DFT results

Crystal & Space group & Functional & Result \\
\hline
Zr2TaNbGe2 & Immm & DFT (r2SCAN) & interband ε2 (3 eV) 15; interband ε2 (5 eV) 10 \\
La2Ir3ZnAs4 & P-4m2 & DFT (r2SCAN) & interband ε2 (0.5 eV) 45; interband ε2 (0.75 eV) 28; interband ε2 (1 eV) 20; interband ε2 (1.25 eV) 19; interband ε2 (1.5 eV) 15; interband ε2 (2 eV) 14 \\
BaAuBi & I41md & r2SCAN+rVV10 & interband ε2 (3 eV) 9.3; interband ε2 (5 eV) 6.7 \\
SrPtCuAl5 & Imm2 & DFT (r2SCAN) & interband ε2 (3 eV) 15; interband ε2 (5 eV) 5.3 \\
Sr4Cu3Zn & Pmm2 & DFT (r2SCAN) & interband ε2 (0.5 eV) 57; interband ε2 (0.75 eV) 43; interband ε2 (1 eV) 29; interband ε2 (1.25 eV) 20; interband ε2 (1.5 eV) 14; interband ε2 (2 eV) 9.3 \\
Sc3Ir2Sn3 & P-62m & DFT (r2SCAN) & interband ε2 (3 eV) 18; interband ε2 (5 eV) 8.0 \\
NiRh2Ir2 & Immm & DFT (r2SCAN) & interband ε2 (3 eV) 17; interband ε2 (5 eV) 5.0 \\
LaNiIrAs2 & P4/nmm & DFT (r2SCAN) & interband ε2 (3 eV) 12; interband ε2 (5 eV) 9.6 \\
RhSn & P6/mmm & DFT (r2SCAN) & interband ε2 (0.5 eV) 10; interband ε2 (0.75 eV) 10; interband ε2 (1 eV) 11; interband ε2 (1.25 eV) 10; interband ε2 (1.5 eV) 14; interband ε2 (2 eV) 20 \\
ZrCoP & P21/m & DFT (r2SCAN) & interband ε2 (3 eV) 17; interband ε2 (5 eV) 11 \\
Pd2PtAg5 & Pbam & DFT (r2SCAN) & interband ε2 (3 eV) 11; interband ε2 (5 eV) 4.3 \\
LaRhAs & P63/mmc & DFT (r2SCAN) & interband ε2 (3 eV) 9.2; interband ε2 (5 eV) 8.9 \\
Hf3CoNi2Al3 & P-62m & DFT (r2SCAN) & interband ε2 (0.5 eV) 41; interband ε2 (0.75 eV) 29; interband ε2 (1 eV) 17; interband ε2 (1.25 eV) 20; interband ε2 (1.5 eV) 25; interband ε2 (2 eV) 31 \\
LaAgSn & P63mc & DFT (r2SCAN) & interband ε2 (0.5 eV) 4.3; interband ε2 (0.75 eV) 12; interband ε2 (1 eV) 18; interband ε2 (1.25 eV) 19; interband ε2 (1.5 eV) 36; interband ε2 (2 eV) 21 \\
NpSiH & Cmcm & DFT (r2SCAN) & interband ε2 (0.5 eV) 48; interband ε2 (0.75 eV) 35; interband ε2 (1 eV) 27; interband ε2 (1.25 eV) 21; interband ε2 (1.5 eV) 18; interband ε2 (2 eV) 15 \\
Ca3Ga11 & Immm & DFT (r2SCAN) & interband ε2 (0.5 eV) 95; interband ε2 (0.75 eV) 57; interband ε2 (1 eV) 39; interband ε2 (1.25 eV) 30; interband ε2 (1.5 eV) 27; interband ε2 (2 eV) 28 \\